First-principles data

amorphous gallium zinc oxide with an atomic Ga:Zn ratio of 5:1, O atom (bonded to 2 Ga and 1 Zn; 3.06 Å from the defect) at an O vacancy with one H 2.2 Å away (charge -1; as H on metal; the missing O was bonded to 2 Ga and 1 Zn; the metals nearest to the vacant site are Ga at 1.6 Å, Ga at 1.7 Å, Zn at 2.4 Å, Ga at 3.0 Å and Ga at 3.1 Å) by HSE06 on r2SCAN geometries (remark: such values missed their lab check; a learned potential made the glass; metals trap two of the electrons) -> C_Q(¹⁷O) 6.45 MHz
amorphous gallium zinc oxide with an atomic Ga:Zn ratio of 1:1, O atom (bonded to 2 Ga and 1 Zn; 4.00 Å from the defect) at interstitial H (charge -1; as a hydroxyl; nearest metals Zn at 2.4 Å, Ga at 2.4 Å, Zn at 2.4 Å, Zn at 2.6 Å and Ga at 3.2 Å) by r²SCAN (remark: such values missed their lab check; a learned potential made the glass; metals trap two of the electrons; includes a lasting rearrangement of the glass) -> C_Q(¹⁷O) 5.69 MHz, electric field gradient asymmetry parameter 0.54
amorphous indium gallium oxide with an atomic In:Ga ratio of 2:1, O atom (bonded to 2 In and 1 Ga; 3.24 Å from the defect) at an O vacancy (charge +2; the missing O was bonded to 2 In and 1 Ga; nearest metals In at 2.0 Å, In at 2.1 Å, Ga at 2.4 Å, In at 2.9 Å and Ga at 3.4 Å) by LAK on r2SCAN geometries (remark: such values missed their lab check; a learned potential made the glass; includes a lasting rearrangement of the glass) -> C_Q(¹⁷O) 4.83 MHz
amorphous indium gallium oxide with an atomic In:Ga ratio of 3:1, O atom (bonded to 3 In at 2.07 to 2.12 Å), defect-free, quenched sample 6 by LAK on r2SCAN geometries (remark: such values missed their lab check; a learned potential made the glass) -> C_Q(¹⁷O) 3.90 MHz
a-In–Ga–Zn–O with cation ratio In:Ga:Zn = 3:2:1, O atom (bonded to 1 In and 2 Ga; 2.50 Å from the defect) at an O vacancy holding one H (charge +1; as H on metal; the missing O was bonded to 1 In, 1 Ga and 1 Zn; nearest metals Ga at 1.8 Å, Zn at 1.9 Å, In at 2.3 Å, Ga at 3.2 Å and Ga at 3.5 Å) by LAK on r2SCAN geometries (remark: such values missed their lab check; a learned potential made the glass) -> C_Q(¹⁷O) 5.22 MHz
amorphous gallium zinc oxide with an atomic Ga:Zn ratio of 2:1, O atom (bonded to 2 Ga and 1 Zn at 1.88 to 1.99 Å), defect-free, quenched sample 7 by r2SCAN with semicore states (remark: such values missed their lab check; a learned potential made the glass) -> C_Q(¹⁷O) 2.69 MHz
amorphous InGaZnO4, O atom (bonded to 2 Ga and 1 Zn; 3.40 Å from the defect) at an O vacancy holding one H (charge -1; as H on metal; the missing O was bonded to 1 In and 2 Ga; nearest metals Ga at 1.7 Å, Ga at 1.8 Å, In at 2.4 Å, Zn at 2.8 Å and Zn at 3.2 Å) by LAK on r2SCAN geometries (remark: such values missed their lab check; a learned potential made the glass; metals trap two of the electrons, and in HSE06 such forms are almost never as stable as charge +1) -> C_Q(¹⁷O) 4.06 MHz
amorphous indium zinc oxide with an atomic In:Zn ratio of 1:1, O atom (bonded to 1 In and 3 Zn; 3.43 Å from the defect) (the lower in coupling of 2 such) at an O vacancy holding one H (charge -1; as H on metal; the missing O was bonded to 1 In and 2 Zn; nearest metals Zn at 1.7 Å, In at 1.9 Å, Zn at 2.0 Å, Zn at 3.1 Å and Zn at 3.4 Å) by LAK on r2SCAN geometries (remark: such values missed their lab check; a learned potential made the glass; it may ionize in a larger cell; metals trap two of the electrons, and in HSE06 such forms are almost never as stable as charge +1) -> C_Q(¹⁷O) -1.77 MHz